When Cs3H2F in I4/mmm is calculated with DFT (PBEsol), the calculated widest DOS gap near the Fermi level E$_F$ is 2.422 eV and the calculated HOMO-LUMO energy gap ΔE$_{HL}$ is 2.422 eV.
When 211 MAX phase AlTi$_2$C is calculated with HISS, the DOS within ~0.4 eV of E$_F$ is 0.242 states/eV per atom.
We ran SCAN+rVV10 on Cr substituting for Mo in K2BaMo2O8 in R-3m (1 in 4) and found that its calculated widest DOS gap near the Fermi level E$_F$ is 3.266 eV and its calculated HOMO-LUMO energy gap ΔE$_{HL}$ is 3.266 eV.
We ran optB88-vdW on a neutral Mg-on-Ba antisite in Ba2MgGa4Al3 in P-4m2 (30-atom cell, from the pure elements) (remark: doubtful: it includes the strain energy of another functional's geometry) and found that its formation enthalpy is 2.60 eV.
We ran DFT (PBEsol) on the (11-20) surface of Ta2W3Mo4 in P-3m1 (4.5 Å film) and found that its surface energy γ is 3.18 J/m2.
We ran r2SCAN meta-GGA on neutral antisite Al on the As sublattice ($\mathrm{Al_{As}}$) in Al$_2$PAs in Pca2$_1$, #29 (32-atom simulation cell, with respect to the elemental phases) and found that its formation enthalpy is 2.73 eV.
We ran HSE06 hybrid DFT on SrBaGeS$_4$ in P2$_1$/m, #11 and found that its median optical transition energy is 7.580 eV.
When Li3Al2GaS6 in Cm is calculated with vdW-DF3-opt1, the LiAlS$_2$–LiGaS$_2$ mixing energy (R3m endmembers as reference) is 0.497 meV atom⁻¹.
We ran AM05 on Sn replacing Li ($\mathrm{Sn_{Li}}$) in ilmenite-type LN (1/8 substitution) and found that its net spin magnetisation per cell is 0.998 μ_B and its maximum spin magnetic moment on a single atom is 0.469 μ_B.
We ran r2SCAN meta-GGA on a neutral Al vacancy ($\mathrm{V_{Al}}$) (site 5 of 5) in Al$_5$NAs$_4$ in Cm, #8 (50-atom host supercell) (remark: doubtful: a label or description may not fit the structure that was computed) and found that its mean radial shift ⟨Δr⟩ of the defect's first neighbours (negative if inward) is 0.629 angstrom.
We ran EAM (force field) on Cu$_5$AgPt$_4$ in P4/mmm, #123 and found that its B$_0$ is 166 GPa.
We ran HSE06 hybrid DFT on CuZrGeAs(100) in P4/nmm, #129 (3.7 Å thick layer) and found that its DOS within ~0.2 eV of E$_F$ is 0.242 states/eV per atom.
When a nanosheet of Sn$_2$ZrS$_6$ in P-31m, #162 (layer number N = 1) is calculated with DFT-LDA, the harmonic mean of the directional hole effective masses is 0.347 m_0.
We ran MACE-MPA-0 (machine-learned potential) on a neutral As vacancy ($\mathrm{V_{As}}$) (site 3 of 3) in Al$_4$GaP$_2$As$_3$ in R3m, #160 (70-atom simulation cell, with respect to the elemental phases) (remark: doubtful: this method may have relaxed the cell to another structure than the given one) and found that its formation enthalpy is 2.70 eV.
We ran r2SCAN+D3(BJ)+SOC on neutral antisite Mg on the Cu sublattice ($\mathrm{Mg_{Cu}}$) in CuY$_2$Mg$_3$ in R-3m, #166 (24-atom simulation cell, with respect to the elemental phases) and found that its formation enthalpy is -0.17 eV.
When Mo substituting for Mn in MnAu3Al2 in C2/m (1 in 6) is calculated with PBEsol+DMFT (remark: not the ground state), the largest long-lived d-shell local moment in the paramagnetic state is 3.723 μ_B and the largest instantaneous d-shell magnetic moment is 3.827 μ_B.